Calculated properties

KCoH$_{3}$ (P6$_{3}$/mmc) / r2SCAN / density: 2.72 g/cm³ / energy above competing phases: 0 meV/atom / cohesive energy: 2.75 eV/atom / states at Fermi level: 0.06 per eV per atom
ReMnIr$_{6}$ (P4/mmm) / r2SCAN / density: 20.45 g/cm³ / energy above competing phases: -16 meV/atom / cohesive energy: 6.93 eV/atom / states at Fermi level: 0.61 per eV per atom
Co$_{2}$GeP (Pmn2$_{1}$) / r2SCAN / density: 7.68 g/cm³ / energy above competing phases: 35 meV/atom / cohesive energy: 4.52 eV/atom / states at Fermi level: 0.20 per eV per atom
Cr$_{2}$VO$_{6}$ (P4$_{2}$/mnm) / r2SCAN / density: 4.84 g/cm³ / energy above competing phases: 34 meV/atom / cohesive energy: 5.55 eV/atom / states at Fermi level: 0.16 per eV per atom